First-principles data

We ran r2SCAN+rVV10 on a neutral In-on-Al antisite (site 2 of 3) in In3GaAl3P7 (space group Cm) (42-atom cell) and found that its theoretical width of the largest electronic gap close to E_F is 1.437 eV and its theoretical gap between the highest occupied and lowest unoccupied levels is 1.437 eV.
When a sheet of Hf4S4Te3Se is calculated with rev-vdW-DF2, the IP is 5.21 eV.
When the (11-20) CaKSbI6 surface (space group P312, No. 149) (11.8 Å film) is calculated with PBEsol, the IP is 6.19 eV.
When Co substituting for Ge in chalcopyrite CdGeP2 (space group I-42d) (1 in 8) is calculated with HSE06 (remark: doubtful: it includes the strain energy of another functional's geometry), the substitutional energy is 1.54 eV.
When Au substituting for Mg (next to 4 Ag and 4 Mg) in Mg2LaAg (space group F-43m) (1 in 16) is calculated with r²SCAN, the density of states within about 0.4 eV of the Fermi energy is 0.570 states/eV per atom.
We ran HSE06 on neutral antisite Sn on the Ge sublattice (next to 3 Ge and 1 Sn) in SnSiGe2 (space group Pm, No. 6) (32-atom cell, from the pure elements) (remark: doubtful: it includes the strain energy of another functional's geometry) and found that its formation enthalpy is 0.04 eV.
When Ag2Pt3 (space group I4/mmm, No. 139) is calculated with r²SCAN, the density of states within about 0.2 eV of the Fermi energy is 1.052 states/eV per atom.
When the (010) AuSrSbSe3 surface (space group P21/m, No. 11) (6.0 Å film) is calculated with rMS-RPBEl (remark: doubtful: it includes the strain energy of another functional's geometry), the surface energy per unit area is 0.32 J/m².
We ran PBEsol on the (100) Al2Y4O surface (space group I4/mmm, No. 139) (9.1 Å film) and found that its density of states within about 0.2 eV of the Fermi energy is 0.867 states/eV per atom.
When a 2D sheet of RhBr3 (rhodium tribromide) (space group C2/m, No. 12) (2 layers) is calculated with HISS, the theoretical E_g is 3.48 eV.
We ran EV93 on the (110) Cu4MnSc5 surface (space group P4/mmm, No. 123) (9.0 Å film) and found that its density of states within about 0.2 eV of the Fermi energy is 0.923 states/eV per atom, its spin polarisation of the electronic states near the Fermi level is -10.77 % and its largest local magnetic moment (spin contribution) is 2.952 Bohr magnetons.
We ran HSE06 on Be2Zn4TeSe5 (space group Cm) and found that its formation energy is -0.77 eV per atom.
We ran PBEsol on Sc2TaB2 (space group C2/c) and found that its density of states within about 0.4 eV of the Fermi energy is 0.759 states/eV per atom, its Hill shear modulus is 54.83 GPa, its Hill Young's modulus E_H is 140.4 GPa, its Γ-point frequency of the computational cell's topmost phonon branch is 616.3 cm^-1, its polycrystalline Poisson's ratio ν (Hill average) is 0.280 and its longitudinal sound speed in the polycrystalline material is 5.406 km s⁻¹.
We ran r²SCAN on Sn substituting for Au in CuAuO2 (space group I4122) (1 in 8) and found that its substitutional energy is -2.15 eV.
We ran r²SCAN on the (100) surface of Fr2AgAuCl6 (space group I4/mmm) (10.9 Å film) and found that its IP is 6.42 eV.
We ran SG4 on P substituting for As (next to 1 Ga and 3 In) in In5GaN4As2 (space group P1) (1 in 4) (remark: doubtful: it includes the strain energy of another functional's geometry) and found that its substitutional energy is -0.32 eV.